compound  symmetry  method  result
Ag4I2O4Se  #33  DFT-r2SCAN  mean Bader charge (Ag) 0.55 e; mean Bader charge (Se) 2.89 e; mean Bader charge (I) -0.33 e; mean Bader charge (O) -1.10 e
Cs2AgVCl6  C2/m  r²SCAN+U+rVV10  formation energy -1.71 eV per atom
Mn2O14P4Si  #15  r²SCAN+U  mean Bader charge (Mn) 1.63 e; mean Bader charge (Si) 3.38 e; mean Bader charge (P) 3.90 e; mean Bader charge (O) -1.59 e
In4IrRh2  #166  DFT-r2SCAN  nearest neighbours (Rh–In) 2.71 Å; nearest neighbours (Ir–In) 2.80 Å